| Compound | Symmetry | Method | Remark | Pugh's ductility index (B/G) | Speed of longitudinal sound waves [km s⁻¹] | Transverse acoustic velocity [km s⁻¹] | Average acoustic velocity [km s⁻¹] | T_Debye [K] | Minimal lattice thermal conductivity (k_min) [W/(m·K)] |
|---|---|---|---|---|---|---|---|---|---|
| rhombohedral C₃NSc₈Se₃ | R3̄m | r²SCAN | metallic, and in good metals electrons carry most of the heat | 1.40 | 7.25 | 4.38 | 4.85 | 565 | 1.4 |